| Crystal | Symmetry | Functional | Result |
|---|---|---|---|
| monoclinic ThTa₂O₇ | #12 | r²SCAN | isotopically pure average lattice thermal conductivity at 300 K (r2SCAN, BTE) 2.92 W/m-K; four-phonon scattering fraction for heat-carrying modes at 300 K from the Boltzmann transport equation with r2SCAN 14 % |
| Hf2NbHS6 | P63/mmc | HSE06 | computed bandgap 1.53 eV |
| rhombohedral Pt₃CuB | #161 | r²SCAN | V/N 13.4 A^3/atom |
| Na5SnSb | R3m | r²SCAN | heat of formation -0.32 eV atom⁻¹ |
| cubic Sc₄Pd₃Pt | #229 | PBEsol | V/N 17.4 A^3/atom |
| orthorhombic PbLuCuSe₃ | #63 | r2SCAN, of the electrons alone, at long wavelengths | index of refraction (n) 3.220; birefringence 0.189 |
| Zr4CN3 | Pm-3m | r²SCAN | V/N 12.3 A^3/atom |
| tetragonal TcAlSi | #129 | r2SCAN+rVV10 | mass per unit volume 6.36 g/cm³; ΔE vs. competing phases -135 meV atom⁻¹; cohesive energy (E_coh) 5.75 eV atom⁻¹ |